DFT results

Sr3MgGeN4 (space group Pnna) was studied in r2SCAN, where its modulus of elasticity in shear equals 44.5 GPa, its E-modulus equals 113 GPa, its Poisson's ratio σ equals 0.27, its density equals 4.68 g/cm3, its inverse volume compressibility equals 79.4 GPa and its universal elastic anisotropy index equals 0.57.

La4Mg3Zn (space group P4/mmm) was studied in r2SCAN, where its modulus of elasticity in shear equals 20.7 GPa, its E-modulus equals 52.5 GPa, its Poisson's ratio σ equals 0.26, its density equals 4.78 g/cm3, its inverse volume compressibility equals 37.1 GPa and its universal elastic anisotropy index equals 2.8.

Within r2SCAN+U, SrNi2(PO4)2 (space group P-1) is found to have a modulus of elasticity in shear of 47.6 GPa, an E-modulus of 121 GPa, a Poisson's ratio σ of 0.28, a density of 4.37 g/cm3, an inverse volume compressibility of 83.6 GPa and a universal elastic anisotropy index of 0.99.

MgZrPtCu (space group F-43m) was studied in r2SCAN, where its modulus of elasticity in shear equals 44.8 GPa, its E-modulus equals 121 GPa, its Poisson's ratio σ equals 0.35, its density equals 9.30 g/cm3, its inverse volume compressibility equals 136 GPa and its universal elastic anisotropy index equals 0.58.

Within r2SCAN, Zr2CO (space group R-3m) is found to have a modulus of elasticity in shear of 121 GPa, an E-modulus of 304 GPa, a Poisson's ratio σ of 0.26, a density of 6.90 g/cm3, an inverse volume compressibility of 209 GPa and a universal elastic anisotropy index of 0.16.

Within r2SCAN, PdCu6Au5 (space group Immm) is found to have a modulus of elasticity in shear of 47.2 GPa, an E-modulus of 129 GPa, a Poisson's ratio σ of 0.37, a density of 14.3 g/cm3, an inverse volume compressibility of 161 GPa and a universal elastic anisotropy index of 1.0.

Within r2SCAN, Sr2PdPt3Ga4 (space group P-4m2) is found to have a modulus of elasticity in shear of 19.4 GPa, an E-modulus of 54.8 GPa, a Poisson's ratio σ of 0.41, a density of 9.61 g/cm3, an inverse volume compressibility of 102 GPa and a universal elastic anisotropy index of 4.4.

Within r2SCAN, Ni6Ge2Si (space group P-62m) is found to have a modulus of elasticity in shear of 54.8 GPa, an E-modulus of 150 GPa, a Poisson's ratio σ of 0.37, a density of 8.40 g/cm3, an inverse volume compressibility of 177 GPa and a universal elastic anisotropy index of 4.5.